First-principles data

At the PBEsol ΔSCF on r2SCAN+rVV10 geometries level, a surface Mo atom (bonded to O and 10 Mo, and to 2 F of the adsorbate; 1.1 Å below the adsorbate-free surface's top heavy atom) beside intact adsorbed MoF6 on Mo(110)-(2×1) with 0.5 ML of O in threefold hollow sites (adsorbate coverage of 0.89 per nm²) (remark: its lab check passed, but had no case like this; partly dissociated, with a bond stretched by over 18%; at best metastable, as a reacted form is lower; a bond of the surface opens) shows a core-level Mo 3d5/2 binding energy (from the Fermi level, calibrated to one measured line) of 228.35 eV and a core-level Mo 3d5/2 binding-energy shift (relative to the substrate's own line) of 0.45 eV.

According to HSE06 at r2SCAN's lattice, the nitrogen-nitrogen pair (N_i–N_i) in monoclinic hafnium oxide [#14] (charge 0, C1 symmetry, local vibrational mode: the only one, mainly a stretch of N-N) (remark: its lab check passed, but had no case like this) has a harmonic wavenumber of 2303 cm-1.

At the r2SCAN-D4//PBE0-D3(BJ) level, the gas-phase reaction cyclo[C(CH(CH3)2)CH2CH2C(CH3)CHCH] → cyclo[C(CH(CH3)2)CHCH2C(CH3)CHCH] + H (remark: not checked against measurements) shows a reaction enthalpy at 298 K of 289.2 kJ/mol.

According to r2SCAN, an O atom (bonded to 1 In, 1 Ga and 1 Zn; 3.31 Å from the defect) at an O vacancy holding one H (charge +1; as H on metal; the missing O was bonded to 1 In, 1 Ga and 1 Zn; nearest metals Zn at 1.8 Å, In at 2.0 Å, Ga at 2.8 Å, Zn at 3.0 Å and Zn at 3.3 Å) in underdense amorphous InGaZnO4 of density 5.24 g/cm³ (remark: such values missed their lab check; a learned potential made the glass; the structure isn't a minimum in HSE06) has a quadrupole coupling C_Q of ¹⁷O of -3.97 MHz and a field-gradient asymmetry η of 0.50.

According to ωB97M-V//r2SCAN+rVV10, (2,4-dimethylpentadienyl)(ethylcyclopentadienyl)ruthenium adsorbed on dried amorphous SiO2, with strained, exposed Si and 1.4 free OH per nm² (coverage 0.69 per nm², intact) (remark: the same calculation in r2SCAN+rVV10 missed its lab check; one small patch, and a learned potential made the glass; the surface is metastable, as it has a lower form) has an adsorption energy (negative if bound) of -1.10 eV.

At the DD-RSH-CAM level, interstitial hydrogen (H_i) in diamond cubic silicon shows a distance from the H atom to its nearest neighbour, Si (charge +1) of 1.57 Å.

At the CCSD(T)//ωB97X-D3(BJ) level, the electron-impact fragmentation of NiCl2(C2H4) gas into the anion NiCl2⁻ and the cation C2H4⁺ (remark: not checked against measurements) shows a thermochemical threshold energy at 0 K of 8.07 eV.

According to PBEsol, a 2-atom Ru cluster on Rh(111) (lowest form found, unreacted with the surface) (remark: the same calculation in r2SCAN+rVV10 missed its lab check; its magnetic state differs between methods) has a binding energy per atom against isolated adatoms (positive if bound) of 0.49 eV, an energy to detach one atom as an isolated adatom of 0.98 eV, an energy per atom relative to the bulk metal of 1.92 eV and a binding energy per atom against free atoms (positive if bound) of 5.85 eV.